optB88-vdW//r²SCAN+rVV10 predicts that the reaction [CHO2]* + HfCl4 → Cl* + [CHO2]HfCl3 at a full inhibitor layer of HCOOH (bound by HCOOH + OH* → CHO2* + H2O; 4.1 per nm²) on OH-terminated amorphous SiO$_{2}$ (4.1 OH nm⁻²) (slab cell with a surface area of 1.45 nm²) (remark: not checked against measurements; one patch of a glass that a learned potential made; the slab has a lower form) has a ΔE$_{r}$ for forming the adsorbed products from the non-interacting reactants of -0.87 eV and a reaction energy including product desorption, relative to the separated reactants of 0.22 eV. rev-vdW-DF2 gives BHCl* dissociation to BCl* + H* at the (110) surface of molybdenum (remark: not checked against measurements) an energy change of the surface reaction, each species adsorbed on its own of -0.12 eV.